Calculated properties

MACE-MPA-0 (machine-learned potential) gives Ta3C2N in R32 a shear modulus (VRH average) of 98.00 GPa, a VRH-averaged elastic modulus E of 266.2 GPa, a highest Γ-point phonon frequency of the simulation cell of 506.6 cm^-1, a ΔH_mix relative to TaN (P-6m2) and TaC (P-6m2) of 44.60 meV/atom, a ν (Hill average) of 0.358 and a longitudinal sound speed in the polycrystalline material of 5.616 km/s.

MACE-MPA-0 (machine-learned potential) predicts that the Cu-Ni-Sn compound Cu2Ni3Sn2 in C2/m has a shear modulus (VRH average) of 17.82 GPa, a VRH-averaged elastic modulus E of 49.97 GPa, a ν (Hill average) of 0.402, a longitudinal sound speed in the polycrystalline material of 3.713 km/s, a transverse elastic wave velocity in the polycrystal of 1.502 km/s and a Debye temperature from elastic constants of 200.0 K.